DFT results

| crystal | symmetry | functional | result |
|---|---|---|---|
| PdRb2F5 | P4/mmm | r2SCAN meta-GGA | Pugh ratio (K/G) 1.88; longitudinal speed of sound 3.23 km s⁻¹; speed of sound (transverse waves) 1.80 km s⁻¹; Debye-averaged speed of sound 2.01 km s⁻¹; T_Debye 223 K; minimum lattice thermal conductivity 0.53 W/m·K |
| TaSnBiO6 | P-31c | r2SCAN meta-GGA | V/N 13.7 A^3/atom |